Crystal & Symmetry & Case & Method & Remark & Work function [eV] & measured \\
\hline
ZrNi$_2$Ge$_2$(100) surface & I4/mmm, tetragonal & 7.6 Å slab & HSE06 hybrid DFT & - & 4.5 & - \\
AgSc$_3$Mg$_4$(110) surface & P4/mmm, tetragonal & 9.8 Å slab & r2SCAN meta-GGA & - & 3.8 & - \\
Ru$_3$TiP$_2$(010) surface & Pmc2$_1$, orthorhombic & 13.6 Å slab & DFT (PBEsol) & - & 4.0 & - \\
NbNi2 & Cmcm & (110) surface, 7.7 Å film & optB86b-vdW & - & 3.9 & - \\
Sc4RhPd3 & P4/mmm & (110) surface, 11.3 Å film & DFT (PBEsol) & - & 3.8 & - \\
hcp hafnium(0001) surface & P6$_3$/mmc, hexagonal & 12.5 Å slab & DFT-LDA & - & 4.6 & Hf (hcp, P63/mmc): work function = 3.9 eV (photoemission) \\
Al$_2$Zn$_2$Ca(110) surface & P4/nmm, tetragonal & 8.3 Å slab & r2SCAN+D3(BJ) & - & 3.9 & - \\
Pd$_3$NbMg$_2$(110) surface & P4/mmm, tetragonal & 4.1 Å slab & HSE06 hybrid DFT & - & 4.0 & - \\
Mo$_4$Ta$_5$Hf(110) surface & P4/mmm, tetragonal & 9.1 Å slab & HSE06 hybrid DFT & - & 4.7 & - \\
TaTi$_2$ & - & (10-11) film, thickness ~9 Å, Sc replacing the outermost Ti atoms & HSE06 hybrid DFT & - & 3.7 & - \\
Ni$_2$Co$_3$Fe(11$\bar{2}$0) surface & P3m1, trigonal & 6.1 Å slab & r2SCAN meta-GGA & - & 4.3 & - \\
ZnAgHf(11$\bar{2}$0) surface & P$\bar{6}$m2, hexagonal & 6.8 Å slab & HSE06 hybrid DFT & - & 4.5 & - \\
Co4PtNi3 & R3m & (11-20) surface, 5.1 Å film & r2SCAN meta-GGA & - & 4.6 & - \\
half-Heusler NiTiSb(110) surface & - & 12.5 Å slab & v2-sregTM & - & 4.4 & - \\
AuCu2 & I41/amd & (001) surface, 5.7 Å film & r2SCAN meta-GGA & doubtful & 4.8 & - \\
BaPd2Ge & P63/mmc & (11-20) surface, 6.6 Å film & HSE06 hybrid DFT & doubtful & 2.9 & - \\